First-principles data

Q: What does harmonic transition-state theory on rev-vdW-DF2 give for the reaction Pt(CH3)3(Cp)* → Pt(CH2)(CH3)2(Cp)* + H* on Si-terminated PtSi(011) (axes b < a < c) precovered with 15.8 Si per nm² (1.58 nm² cell) (remark: this method missed its lab check on clean surfaces' barriers; the search may have missed a lower arrangement of the layer; may be too fast, as any rise to the separated fragments isn't counted)?
A: The log10 k_f(200 °C) in s⁻¹ is -5.3, the log10 k_f(300 °C) in s⁻¹ is -2.2, the log10 k_f(400 °C) in s⁻¹ is 0.0 and the log10 of the reactive uptake coefficient per gas-surface collision at T = 300 °C is -15.0.

Task: estimate the harmonic transition-state theory on rev-vdW-DF2 result for the reaction Ru(EtCp)(dmpd)* → Ru(cyclo[C(CH2CH3)CCHCHCH])(dmpd)* + H* on Ru(10-15) precovered with 1.2 dmpd per nm² (1.69 nm² cell, dmpd: 2,4-dimethylpentadienyl) (remark: this method missed its lab check on clean surfaces' barriers; may be too fast, as any rise to the separated fragments isn't counted).
Answer: log10 k_f(200 °C) in s⁻¹ 11.6, log10 k_f(300 °C) in s⁻¹ 11.8, log10 k_f(400 °C) in s⁻¹ 12.0 and log10(reaction probability per collision from the gas) at 300 °C, site blocking by the layer ignored 0.0

Q: What does harmonic transition-state theory on rev-vdW-DF2 give for the reaction Mo(PhEt)2* → Mo(cyclo[C(CHCH3)CHCHCHCHCH])(PhEt)* + H* on Mo(321) (PhEt: ethylbenzene) (remark: this method missed its lab check on barriers; an adsorbate's ring lies on the surface, and has nearly left its metal)?
A: The log10 k_f(200 °C) in s⁻¹ is 9.4, the log10 k_f(300 °C) in s⁻¹ is 9.9 and the log10 k_f(400 °C) in s⁻¹ is 10.3.

Q: What does harmonic transition-state theory on RPBE//rev-vdW-DF2 give for the reaction Rh(MeCp)(chd)* → Rh(MeCp)* + chd* on Rh(211) precovered with 1.7 (MeCp) per nm² (1.78 nm² cell, chd: 1,3-cyclohexadiene) (remark: an adsorbed state may be short-lived; the layer has a lower arrangement that the search missed; DFT didn't follow the whole path; may be too fast, as any rise to the separated fragments isn't counted; the reactant is unbound in this method, so this means little)?
A: The log10 k_f(200 °C) in s⁻¹ is -10.6, the log10 k_f(300 °C) in s⁻¹ is -6.5 and the log10 k_f(400 °C) in s⁻¹ is -3.7.

Task: estimate the harmonic transition-state theory on rev-vdW-DF2 result for the reaction HfCp2Cl2* + H* → HfCp2Cl* + HCl* on Hf/N-terminated HfN(100) (remark: this method missed its lab check on barriers; only an estimate, as no saddle converged; a reactant or product has no intact minimum).
Answer: 200 °C forward rate constant per site at unit coverages, log10(k/s⁻¹) -11.4, 300 °C forward rate constant per site at unit coverages, log10(k/s⁻¹) -7.3 and 400 °C forward rate constant per site at unit coverages, log10(k/s⁻¹) -4.4

Q: What does harmonic transition-state theory on optB88-vdW//rev-vdW-DF2 give for the reaction H2* → 2 H* on Si-terminated C54-TiSi2(111) precovered with 17.6 H per nm² (1.36 nm² cell) (remark: the same calculation in rev-vdW-DF2 missed its lab check on clean surfaces' barriers; the surface itself rearranges; the layer has a lower arrangement that the search missed; the barrier may be too high, as the path starts above the reactants' lowest state; the layer rearranges into a higher form than its reference, and a lower one may exist; the search may have missed a lower arrangement of the layer; may include a further rebuilding of the surface; DFT didn't follow the whole path)?
A: The log10 k_f(200 °C) in s⁻¹ is 4.8, the log10 k_f(300 °C) in s⁻¹ is 5.9, the log10 k_f(400 °C) in s⁻¹ is 6.7 and the base-10 logarithm of the per-site reverse rate constant in s⁻¹ at 300 °C and unit coverages is 6.8.

Task: estimate the harmonic transition-state theory on rev-vdW-DF2 result for the bond-breaking step HCHO* → CH2* + O* on chlorine-precovered iridium (111), 7.8 Cl nm⁻² (1.03 nm² cell) (remark: this method missed its lab check on clean surfaces' barriers; the layer rearranges into a higher form than its reference, and a lower one may exist; an adsorbed state may be short-lived; the barrier may be too high, as the path starts above the reactants' lowest state; the search may have missed a lower arrangement of the layer; a lower path, on which other bonds change too, may exist).
Answer: log10 k_f(200 °C) in s⁻¹ -9.2, log10 k_f(300 °C) in s⁻¹ -5.4 and log10 k_f(400 °C) in s⁻¹ -2.7

Q: What does harmonic transition-state theory on RPBE//rev-vdW-DF2 give for the dissociation of Ta(NH2)I5* into Ta(NH)I5* and H* on N-terminated ε-TaN(10-11) (remark: only an estimate, as no saddle converged)?
A: The log10 k_f(200 °C) in s⁻¹ is 9.5, the log10 k_f(300 °C) in s⁻¹ is 10.0 and the log10 k_f(400 °C) in s⁻¹ is 10.4.

Q: What does harmonic transition-state theory on rev-vdW-DF2 give for the reaction HI* → H* + I* on Al-terminated D023-ZrAl3(110) (remark: this method missed its lab check on barriers)?
A: The log10 k_f(200 °C) in s⁻¹ is 12.3, the log10 k_f(300 °C) in s⁻¹ is 12.3, the log10 k_f(400 °C) in s⁻¹ is 12.3, the base-10 logarithm of the per-site reverse rate constant in s⁻¹ at 300 °C and unit coverages is -3.2 and the log10 of the reactive uptake coefficient per gas-surface collision at T = 300 °C is 0.0.

Task: estimate the harmonic transition-state theory on optB88-vdW//rev-vdW-DF2 result for the reaction EtCpH* → (EtCp)* + H* on Al/Ru-terminated RuAl(110) (EtCpH: 1-ethylcyclopentadiene) (remark: the same calculation in rev-vdW-DF2 missed its lab check on barriers).
Answer: log10 k_f(200 °C) in s⁻¹ 7.7, log10 k_f(300 °C) in s⁻¹ 8.6, log10 k_f(400 °C) in s⁻¹ 9.2, base-10 logarithm of the per-site reverse rate constant in s⁻¹ at 300 °C and unit coverages 4.8 and log10 of the reactive uptake coefficient per gas-surface collision at T = 300 °C 0.0

Q: What does harmonic transition-state theory on optB88-vdW//rev-vdW-DF2 give for the splitting of surface-bound Si3H8 into surface-bound SiH3SiHSiH3 and H on the Ni/Si-terminated (111) face of NiSi already carrying 1.7 CH2CHCH2 adsorbates per square nanometer (1.16 nm² cell) (remark: the same calculation in rev-vdW-DF2 missed its lab check on clean surfaces' barriers; getting through the layer probably has a higher barrier)?
A: The log10 k_f(200 °C) in s⁻¹ is 9.4, the log10 k_f(300 °C) in s⁻¹ is 9.8, the log10 k_f(400 °C) in s⁻¹ is 10.1, the base-10 logarithm of the per-site reverse rate constant in s⁻¹ at 300 °C and unit coverages is -0.5 and the log10(reaction probability per collision from the gas) at 300 °C, site blocking by the layer ignored is -0.5.

Q: What does harmonic transition-state theory on optB88-vdW//rev-vdW-DF2 give for CH3N(CH3)CH2CH* → CH3N(CH3)CHCH* + H* on Co/Si-terminated CoSi2(110) (remark: the same calculation in rev-vdW-DF2 missed its lab check on barriers)?
A: The log10 k_f(200 °C) in s⁻¹ is 5.2, the log10 k_f(300 °C) in s⁻¹ is 6.6, the log10 k_f(400 °C) in s⁻¹ is 7.6 and the base-10 logarithm of the per-site reverse rate constant in s⁻¹ at 300 °C and unit coverages is 6.1.

Q: What does harmonic transition-state theory on rev-vdW-DF2 give for the reaction MoF5(a) + H(a) → MoF4(a) + HF(a) on Si-terminated (112) tetragonal MoSi2 precovered to 7.3 H per nm² (1.24 nm² cell) (remark: this method missed its lab check on clean surfaces' barriers; the surface itself rearranges; the layer rearranges into a higher form than its reference, and a lower one may exist; the path may rise further; only an estimate, as no saddle converged; may be too fast, as any rise to the separated fragments isn't counted; further bonds break past the saddle)?
A: The 200 °C forward rate constant per site at unit coverages, log10(k/s⁻¹) is -5.5, the 300 °C forward rate constant per site at unit coverages, log10(k/s⁻¹) is -2.2 and the 400 °C forward rate constant per site at unit coverages, log10(k/s⁻¹) is 0.2.

Task: estimate the harmonic transition-state theory on RPBE//rev-vdW-DF2 result for the reaction AlCpI* → Al(Cp)* + I* on Al/Cu-terminated θ-CuAl2(101).
Answer: log10 k_f(200 °C) in s⁻¹ 12.6, log10 k_f(300 °C) in s⁻¹ 12.6, log10 k_f(400 °C) in s⁻¹ 12.6 and base-10 logarithm of the per-site reverse rate constant in s⁻¹ at 300 °C and unit coverages 6.7

Q: What does harmonic transition-state theory on r2SCAN+rVV10//rev-vdW-DF2 give for the reaction Al(CH3)2Cl* → Al(CH3)2* + Cl* on Al/Ni-terminated NiAl(110) precovered with 2.4 dmap per nm² (1.64 nm² cell, dmap: 1-dimethylamino-2-propoxide) (remark: the same calculation in rev-vdW-DF2 missed its lab check on clean surfaces' barriers; the layer has a lower arrangement that the search missed; may be too fast, as any rise to the separated fragments isn't counted)?
A: The log10 k_f(200 °C) in s⁻¹ is 10.1, the log10 k_f(300 °C) in s⁻¹ is 10.6 and the log10 k_f(400 °C) in s⁻¹ is 10.9.

Task: estimate the harmonic transition-state theory on r2SCAN+rVV10//rev-vdW-DF2 result for the reaction Pt(CH3)3(Cp)* + H* → Pt(CH3)2(Cp)* + CH4* on Pt(111) (remark: the same calculation in rev-vdW-DF2 missed its lab check on barriers).
Answer: 200 °C forward rate constant per site at unit coverages, log10(k/s⁻¹) -3.3, 300 °C forward rate constant per site at unit coverages, log10(k/s⁻¹) -0.4 and 400 °C forward rate constant per site at unit coverages, log10(k/s⁻¹) 1.6

Q: What does harmonic transition-state theory on rev-vdW-DF2 give for SiH2Cl2* → SiH2Cl* + Cl* on I-precovered, Si-terminated TaSi2(10-12) (6.5 I/nm²) (1.53 nm² cell) (remark: this method missed its lab check on clean surfaces' barriers; the surface itself rearranges; an adsorbed state may be short-lived; it may split as it lands; the layer rearranges into a higher form than its reference, and a lower one may exist; the search may have missed a lower arrangement of the layer)?
A: The log10 k_f(200 °C) in s⁻¹ is -9.4, the log10 k_f(300 °C) in s⁻¹ is -5.8 and the log10 k_f(400 °C) in s⁻¹ is -3.3.

Task: estimate the harmonic transition-state theory on rev-vdW-DF2 result for the reaction SiClN(C(CH3)(NCH3))(CH3)* ⟶ SiN(C(CH3)(NCH3))(CH3)* + Cl* on a ScSi(010) slab terminated by Sc and Si (cell axes ordered c < a < b) (remark: this method missed its lab check on barriers; no saddle was found on the path).
Answer: log10 k_f(200 °C) in s⁻¹ 12.9, log10 k_f(300 °C) in s⁻¹ 13.0, log10 k_f(400 °C) in s⁻¹ 13.1 and base-10 logarithm of the per-site reverse rate constant in s⁻¹ at 300 °C and unit coverages 3.0

Task: estimate the harmonic transition-state theory on r2SCAN+rVV10//rev-vdW-DF2 result for the surface step Ni(CO)(ads) → Ni(ads) + CO(ads) on Ni2Al3(10-11) with Al termination (remark: the same calculation in rev-vdW-DF2 missed its lab check on barriers).
Answer: log10 k_f(200 °C) in s⁻¹ 1.2, log10 k_f(300 °C) in s⁻¹ 3.2, log10 k_f(400 °C) in s⁻¹ 4.7 and base-10 logarithm of the per-site reverse rate constant in s⁻¹ at 300 °C and unit coverages 8.6